RPBE run on diffusion of the pair of substitutional Ru and a vacancy on Rh sites along the Σ5 (310)[001] symmetric tilt grain boundary in CsCl-type RhAl (remark: not checked against measurements) finished: ΔE_seg (reference: same defect in bulk RhAl, negative = segregation favored) = -0.18 eV
HSE06 ΔSCF on r2SCAN geometries run on amorphous InGaZnO_x (In/Ga/Zn molar ratio 1/2/1), O atom (neighbours Ga at 1.86 Å (which has 5 O), Ga at 1.87 Å (4 O), Zn at 1.92 Å (4 O); 3.73 Å from the defect) at interstitial H (charge -1; as H on metal; nearest metals Zn at 1.6 Å, Ga at 1.9 Å, Ga at 3.0 Å, Ga at 3.1 Å and Ga at 3.2 Å) (remark: not checked against measurements; a learned potential made the glass; usually not the lowest form at this charge; without the cell's charged background, about 0.2 eV higher per unit of positive charge) finished: ΔBE(O 1s) relative to the O mean in the defect-free film = -0.53 eV